Calculated properties

Within r2SCAN meta-GGA, Cd2SeTe (P4/nmm) is found to have a near-Fermi-level density of states (DOS, window half-width ≈ 0.2 eV) of 0.218 states/eV per atom. Within DFT (PBE), rock-salt HfN is found to have a near-Fermi-level density of states (DOS, window half-width ≈ 0.2 eV) of 0.299 states/eV per atom and a Fermi velocity averaged over the Fermi surface of 11.07 10⁵ m/s. The (010) surface of Cu5PtCo (Cm) (film 6.5 angstroms in thickness) was studied in DFT (PBEsol), where its near-Fermi-level density of states (DOS, window half-width ≈ 0.2 eV) equals 0.752 states/eV per atom, its spin polarization near the Fermi level equals -44.43 % and its maximum local spin moment equals 1.728 Bohr magnetons. The (010) surface of MoW (Cmme) (film 8.9 angstroms in thickness) was studied in r2SCAN meta-GGA, where its near-Fermi-level density of states (DOS, window half-width ≈ 0.2 eV) equals 0.743 states/eV per atom. The (100) surface of Lu2Pd2Pb (P4/mbm) (7.7 Å film) was studied in DFT (PBEsol), where its near-Fermi-level density of states (DOS, window half-width ≈ 0.2 eV) equals 0.604 states/eV per atom. A (010) film of IrPt (about 8 Å thick, with Ag for the outermost Ir) was studied in DFT (PBEsol), where its near-Fermi-level density of states (DOS, window half-width ≈ 0.2 eV) equals 1.096 states/eV per atom. Within DFT-LDA, the (110) surface of MoSi2-type PdTi2 (film 8.8 angstroms in thickness) is found to have a near-Fermi-level density of states (DOS, window half-width ≈ 0.2 eV) of 1.401 states/eV per atom. Within DFT (PBEsol), the (10-10) surface of hexagonal NiSe (P6_3/mmc) (film 9.5 angstroms in thickness) is found to have a near-Fermi-level density of states (DOS, window half-width ≈ 0.2 eV) of 0.631 states/eV per atom.